amorphous InGaZnO$_{4}$ (a-InGaZnO$_{4}$), Zn atom (bonded to 4 O at 1.97 to 2.00 Å), quenched, defect-free, sample ID 2 by r²SCAN (remark: such values missed their lab check; a learned potential made the glass; the sign means little, as η is near 1) -> C_Q (e²qQ/h) of ⁶⁷Zn 9.0 MHz, η (EFG) 1